DFT results

| formula | symmetry | case | method | remark | result | measured |
|---|---|---|---|---|---|---|
| Pt₃Pd₄NiSi₈ | Pm | uniaxial ε_[100] = +3%, ε⊥ = 0 | r²SCAN | - | density of states within about 0.4 eV of the Fermi level 0.244 states/eV per atom | - |
| Ti₃PtSi₄ | Pm | (001) biaxial strain, ε = -1.6% | PBEsol | - | volume 14.4 Å³ per atom | - |
| Gd₃Co₂B₆ | P6₃/m | - | PBE+U | - | formation energy -0.23 eV per atom | - |
| FeCo | P6̄m2 | same cell size and shape as FePd | PBE | - | density of states within about 0.2 eV of the Fermi level 1.951 states/eV per atom; mean Fermi velocity 1.765 10⁵ m/s; spin polarisation near the Fermi level -82.83 %; largest spin moment on one atom 2.797 μB | unstrained FeCo (Pm-3m): ordered moment 2.9 μB (for Fe) |
| Sr₂TiTaO₆ | P4/mmm | -3% strain applied along the [100] axis | PBE | - | lattice constant c 8.091 Å; density 6.535 g/cm³; mean distance to the nearest neighbour 2.123 Å; shortest distance from Sr to its first shell of neighbours 2.691 Å; longest distance from Sr to its first shell of neighbours 2.975 Å; mean transverse strain 0.663 % | - |
| BeIn2SiC2 | P-6m2 | - | rev-vdW-DF2 | - | formation energy 0.44 eV per atom | - |
| Sc₄InN₅ | C2/m | -0.5% strain applied along the [010] axis | PET-MAD-S 1.6 (machine-learned potential) | - | volume 11.5 Å³ per atom | - |
| CoFe₃ | P4/mmm | (001) biaxial strain, ε = -0.75% | EAM (force field) | - | volume 11.5 Å³ per atom | - |
| GaAlAsSb | R3m | - | PET-OMAD-S (machine-learned potential) | - | volume 25.9 Å³ per atom | - |
| YInAlN₃ | Imm2 | under 16 GPa pressure | r²SCAN | - | volume 11.1 Å³ per atom | - |
| Hf₃TiAl₂C₂ | P3̄m1 | - | r²SCAN | - | density of states within about 0.4 eV of the Fermi level 0.310 states/eV per atom | - |
| Cd₂HgTe₃ | C222 | (001) biaxial strain, ε = +1% | PBE | - | lattice constant a 6.698 Å; lattice constant b 20.09 Å; lattice constant c 6.544 Å; density 6.096 g/cm³; mean distance to the nearest neighbour 2.876 Å; shortest distance from Te to its first shell of neighbours 2.874 Å | - |
| Al₂GeSiO₇ | Cm | - | PBEsol | - | lowest optical phonon at the zone centre (negative if imaginary) -46.07 cm⁻¹ | - |
| ZrTiN₂ | P6̄m2 | (0001) biaxial strain, ε = +1.5% | PBEsol | without LO-TO splitting | highest zone-center phonon frequency 673 cm⁻¹ | - |
| Sn₂S₃Se | Ima2 | (001) biaxial strain, ε = +1% | PET-OMat-S (machine-learned potential) | - | volume 25.5 Å³ per atom | - |
| BiSbSe₂ | P3m1 | - | LDA | - | volume 27.3 Å³ per atom | - |